triclinic MnGa(PO4)2 in P-1, No. 2, ion: H, by: interstitial, directions: 1 by r²SCAN+U (on a learned potential's structures, which DFT didn't relax again where its forces were small, with any size correction from that potential's own relaxations) -> migration barrier for interstitial H along the easiest path 0.22 eV
tetragonal MgMnO2 in I4_1/amd, No. 141, ion: H, by: interstitial, directions: 1 by r²SCAN+U (on a learned potential's structures, which DFT didn't relax again where its forces were small, with any size correction from that potential's own relaxations) -> migration barrier for interstitial H along the easiest path 0.28 eV